Simulation summary

r²SCAN+U+rVV10 shifted to the HSE06 gap gives Mn2K3Br2Cl5 in I4/mmm an ordinary index n_o at 589 nm (E ⊥ c) of 1.74 and a RI at 589 nm (along c) of 1.76. r²SCAN shifted to the HSE06 gap gives PtCa4O6 in R-3c an ordinary index n_o at 589 nm (E ⊥ c) of 2.08 and a RI at 589 nm (along c) of 2.12. r²SCAN+rVV10 shifted to the HSE06 gap gives Tm2HoCs3Se6 in C2/m an index of refraction at 589 nm for light polarized perpendicular to the ab-plane of 2.36, a n_b(589 nm) of 2.45 and a refractive index n_a at 589 nm of 2.45. r²SCAN+rVV10 shifted to the HSE06 gap gives VTiSe2I2 in Imm2 a refractive index n_a at 589 nm of 3.58, a n_b(589 nm) of 3.17 and a RI at 589 nm (along c) of 3.05. r²SCAN+U shifted to the HSE06 gap predicts that Ni6OF11 in Amm2 has a refractive index n_a at 589 nm of 1.67, a n_b(589 nm) of 1.57 and a RI at 589 nm (along c) of 1.70. r²SCAN+rVV10 shifted to the HSE06 gap gives CdBaRb2As2 in Pmc21 a refractive index n_a at 589 nm of 3.66, a n_b(589 nm) of 3.31 and a RI at 589 nm (along c) of 3.50. r²SCAN shifted to the HSE06 gap predicts that Mn2FeC6N6 in P-31m has an ordinary index n_o at 589 nm (E ⊥ c) of 1.92 and a RI at 589 nm (along c) of 2.10. r²SCAN+U shifted to the HSE06 gap gives Co2Sr3O4Cl2 in I4/mmm an ordinary index n_o at 589 nm (E ⊥ c) of 2.03 and a RI at 589 nm (along c) of 1.99. r²SCAN+rVV10 shifted to the HSE06 gap predicts that PrCsSiTe4 in P21/m has a RI at 589 nm (34° from the c axis) of 2.73, a refractive index at 589 nm in a direction 14° from the a axis of 3.05 and a n_b(589 nm) of 3.09. r²SCAN+U shifted to the HSE06 gap gives TaCo2LaBa2O8 in P2/m a refractive index at 589 nm in a direction 33° from the a axis of 2.21, a n_b(589 nm) of 2.23 and a RI at 589 nm (33° from the c axis) of 2.24. r²SCAN shifted to the HSE06 gap predicts that AgKTeF6 in P3 has an ordinary index n_o at 589 nm (E ⊥ c) of 1.67 and a RI at 589 nm (along c) of 1.59. r²SCAN+U shifted to the HSE06 gap gives FeAgLaCaO6 in Pc a refractive index at 589 nm in a direction 10° from the a axis of 3.15, a n_b(589 nm) of 3.19 and a RI at 589 nm (27° from the c axis) of 3.86. r²SCAN+rVV10 shifted to the HSE06 gap predicts that La3MgAlSe7 in P63 has an ordinary index n_o at 589 nm (E ⊥ c) of 2.80 and a RI at 589 nm (along c) of 2.77. r²SCAN shifted to the HSE06 gap predicts that LiP4N7 in Pmn21 has a refractive index n_a at 589 nm of 1.97, a n_b(589 nm) of 1.93 and a RI at 589 nm (along c) of 1.95. r²SCAN shifted to the HSE06 gap gives MoPaY2O8 in Cmmm a refractive index n_a at 589 nm of 2.25, a n_b(589 nm) of 2.04 and a RI at 589 nm (along c) of 2.23. r²SCAN shifted to the HSE06 gap predicts that PdNa2O2 in Immm has a refractive index n_a at 589 nm of 2.20, a n_b(589 nm) of 1.93 and a RI at 589 nm (along c) of 2.06. r²SCAN+U shifted to the HSE06 gap gives MnGd2SbO7 in Imma a refractive index n_a at 589 nm of 2.22, a n_b(589 nm) of 2.08 and a RI at 589 nm (along c) of 2.12. r²SCAN shifted to the HSE06 gap predicts that AlCaLiH6 in P-31c has an ordinary index n_o at 589 nm (E ⊥ c) of 1.91 and a RI at 589 nm (along c) of 1.89. r²SCAN+U shifted to the HSE06 gap predicts that VMgF6 in C2/m has a refractive index at 589 nm in a direction 48° from the a axis of 1.53, a n_b(589 nm) of 1.55 and a RI at 589 nm (13° from the c axis) of 1.55. r²SCAN shifted to the HSE06 gap with spin–orbit coupling predicts that PdPaGeH in P3m1 has an ordinary index n_o at 589 nm (E ⊥ c) of 3.91 and a RI at 589 nm (along c) of 3.52. r²SCAN+rVV10 shifted to the HSE06 gap predicts that chalcopyrite MgSnAs2 in I-42d has an ordinary index n_o at 589 nm (E ⊥ c) of 3.72 and a RI at 589 nm (along c) of 3.82. r²SCAN shifted to the HSE06 gap predicts that KSnVO5 in C2/c has a refractive index at 589 nm in a direction 23° from the a axis of 1.94, a RI at 589 nm (47° from the c axis) of 1.98 and a n_b(589 nm) of 2.03. r²SCAN+U shifted to the HSE06 gap predicts that CeVSbO6 in P-31c has an ordinary index n_o at 589 nm (E ⊥ c) of 2.30 and a RI at 589 nm (along c) of 2.35. r²SCAN+rVV10 shifted to the HSE06 gap predicts that C7H5F2NO in P21 has a RI at 589 nm (32° from the c axis) of 1.55, a refractive index at 589 nm in a direction 40° from the a axis of 1.85 and a n_b(589 nm) of 1.89. r²SCAN shifted to the HSE06 gap gives Gd3BO3S3 in P-1 a RI at 589 nm (14° from the c axis) of 2.41, a refractive index at 589 nm in a direction 17° from the a axis of 2.45 and a n (λ = 589 nm, E at 12° to b) of 2.48. r²SCAN shifted to the HSE06 gap predicts that ScMnY2S6 in P21/c has a RI at 589 nm (6° from the c axis) of 2.82, a refractive index at 589 nm in a direction 38° from the a axis of 3.04 and a n (λ = 589 nm, E at 14° to b) of 3.16. r²SCAN shifted to the HSE06 gap gives NbAm2ScO7 in Imma a refractive index n_a at 589 nm of 2.37, a n_b(589 nm) of 2.24 and a RI at 589 nm (along c) of 2.31. r²SCAN+rVV10 shifted to the HSE06 gap predicts that C5H16CdCl2O9P2 in P-1 has a n (λ = 589 nm, E at 41° to b) of 1.57, a RI at 589 nm (30° from the c axis) of 1.60 and a refractive index at 589 nm in a direction 40° from the a axis of 1.65. r²SCAN+rVV10 shifted to the HSE06 gap predicts that BiSr2BaNa3Sb2 in Amm2 has a refractive index n_a at 589 nm of 3.58, a n_b(589 nm) of 4.13 and a RI at 589 nm (along c) of 3.98. r²SCAN shifted to the HSE06 gap gives Cu10Zn2Sb4S13 in I-42m an ordinary index n_o at 589 nm (E ⊥ c) of 3.50 and a RI at 589 nm (along c) of 3.68. r²SCAN shifted to the HSE06 gap with spin–orbit coupling predicts that UI2Br4 in P-1 has a n (λ = 589 nm, E at 28° to b) of 2.67, a n (λ = 589 nm, E at 64° to b) of 2.75 and a RI at 589 nm (24° from the c axis) of 2.81. r²SCAN+U shifted to the HSE06 gap gives Co2FeV3P6O24 in P1 a RI at 589 nm (20° from the c axis) of 1.50, a principal refractive index at 589 nm approximately along b* of 1.71 and a refractive index at 589 nm in a direction 49° from the a axis of 1.80.